the study of adsorption in HSE06+D4 (starting from r2SCAN's structures) run on (001) tetragonal Nb4MoC4 surface in I4/m finished: adsorption energy of O by HSE06+D4 = -1.02 eV, adsorption energy of OH by HSE06+D4 = -1.11 eV, adsorption energy of O less that of OH by HSE06+D4 = 0.09 eV
DFT-HSE06 run on Ga8As7N in F-43m finished: volume = 21 Å³ per atom
r2SCAN+rVV10 run on La5Zn2O2 in Ima2 finished: elongation of the equilibrium shape = 1, flatness of the equilibrium shape = 1.039, share of the equilibrium shape on its main form of face = 15 %, mean surface energy of the equilibrium shape = 1.00 J/m², formation energy of a 5 nm particle = -1.266 eV per atom, sphericity of the equilibrium shape = 0.97
HSE06 with spin-orbit coupling where it matters, at 300 K run on BiRhS in P213 finished: density-of-states mass of the holes in HSE06 = 1.25 mₑ
DFT-r2SCAN run on (101) tetragonal palladium(II) selenide surface in P4_2/mbc finished: surface energy = 0.8 J/m²
DFT-r2SCAN run on GdGaO3 in Pnma finished: density = 8.14 g/cm³, energy above competing phases = 24 meV/atom, cohesive energy = 6.02 eV/atom
DFT-r2SCAN run on (11-20) rhombohedral Fe4Ni surface in R-3m finished: work function = 4.8 eV
DFT-r2SCAN run on cubic V3Zn3N in Fd-3m finished: shear modulus = 104 GPa, Young's modulus = 263 GPa
DFT-r2SCAN run on cubic WCu63 in Fm-3m finished: largest atomic moment = 0.53 μB
DFT-HSE06 run on orthorhombic AgHg2AlS4 in Pmn2_1 finished: theoretical band gap = 1.7 eV
DFT-r2SCAN run on tetragonal TiSnO4 in I4_1md finished: bulk modulus = 219 GPa
DFT-r2SCAN run on V6Fe7 in R-3m, dilute Ta solute finished: heat of solution of Ta = -0.43 eV, heat of solution of Ta at saturation = -0.14 eV, change of volume by one atom of Ta = 2.9 Å³
DFT-r2SCAN run on Zr2V2FeCo in C2/m finished: volume = 15 Å³ per atom
the study of adsorption in BEEF-vdW (on RPBE's structures) run on (100) monoclinic Sc2Zr3Ge4 surface in P2_1/c finished: spread of the adsorption energy of CO over BEEF-vdW's ensemble = 0.20 eV
r2SCAN, against HSE06's band edges run on rutile (titanium dioxide), Na_{i} finished: defect's donor level, below the conduction-band bottom = 0.15 eV, defect's deepest level, from the nearer band edge = 0.15 eV
DFT-r2SCAN run on orthorhombic CeCu2Si in Cmcm finished: energy of formation = -0.4 eV per atom
DFT-r2SCAN run on (20-3) monoclinic Tl7S5 surface in C2/m finished: work function = 3.8 eV
r2SCAN+rVV10 run on orthorhombic BaZnGa in Imm2 finished: volume = 25 Å³ per atom
r2SCAN+U run on (010) monoclinic ZrVO4 surface in P2/c finished: adsorption energy of H on an anion = -0.83 eV
DFT-HSE06 run on monoclinic Na2ZnO2 in P2_1/c finished: theoretical least direct gap = 3.14 eV
DFT-r2SCAN run on α-Al4SiC4 finished: electrons' distance to the next band at their edge = 0.27 eV, holes' least distance to the next band, among the states near their edge = 0.00 eV, hole mass in the lightest direction = 1.70 mₑ, hole mass in the heaviest direction = 21.38 mₑ, distance from the holes' edge to the other spin's = 0.00 eV, holes' distance to the next band at their edge = 0.00 eV
DFT-r2SCAN run on trigonal TiAl4C4 in P-3m1 finished: net moment = 0.0 μB per atom
DFT-HSE06 run on trigonal Ga4Al2O9 in P-3c1 finished: theoretical least direct gap = 5.65 eV
DFT-r2SCAN run on Ti6Fe7Al16 in Fm-3m finished: net moment = 0.1 μB per atom
DFT-r2SCAN run on tetragonal HfSiS in P4/nmm finished: highest vibration at Γ, without the longitudinal shift = 356 cm⁻¹
DFT-r2SCAN run on tetragonal Ni2Be in I4/mmm, C_{i} finished: binding energy of one added C atom = -1.13 eV, volume that one added C atom takes up = 8.4 Å³, change of the cell's net moment with one C atom added = 0.31 μB
r2SCAN+rVV10 run on (100) tetragonal Cu2BeGeTe4 surface in I-4 finished: semilocal ionisation energy = 4.63 eV, semilocal electron affinity = 4.45 eV
DFT-r2SCAN run on monoclinic ordered BePbAs0.5P1.5 in C2 finished: electronic permittivity by r2SCAN = 14.73
G0W0 with spin-orbit coupling run on tetragonal ordered Mg0.75Hg0.25Te in I-42m finished: theoretical band gap = 2.6 eV
DFT-r2SCAN run on orthorhombic Nd3Pt4Zn4 in Immm (remark: 4f moments left out) finished: net moment = 0.0 μB per atom
DFT-r2SCAN run on rhombohedral ScIn(BO3)2 in R-3 finished: depth of the self-trapped hole's level = 1.71 eV, hole self-trapping energy = 0.54 eV
DFT-r2SCAN run on (11-20) trigonal CaZn2F6 surface in P-31m finished: surface energy = 0.7 J/m²